Calculated properties

Formula  System  Theory  Result
pre-reaction complex for the gas-phase abstraction reaction ScBr3 + CH3 → ScBr2 + CH3Br  total electron spin 1/2  ωB97X-D3(BJ)  d(Sc–Br) for the bond broken by the reaction 2.43 Å; Sc–Br Mayer BO (bond cleaved in the reaction) 1.09; r_C–Br (bond formed during the reaction) 3.69 Å; C–Br Mayer BO (bond made in the reaction) 0.00
intermediate in the gas-phase formation of Sc(C2H5)Br2 and Al(C2H5)2Br from ScBr3 and Al(C2H5)3 via ligand exchange  S = 0, new bonds formed and old bonds not yet broken  ωB97X-D3(BJ)  d(Sc–Br) for the bond broken by the reaction 2.54 Å; Sc–Br Mayer BO (bond cleaved in the reaction) 0.74; d(Al–C) for the bond broken by the reaction 2.10 Å; Al–C Mayer BO (bond cleaved in the reaction) 0.57; r_Sc–C (bond formed during the reaction) 2.28 Å; Sc–C Mayer BO (bond made in the reaction) 0.56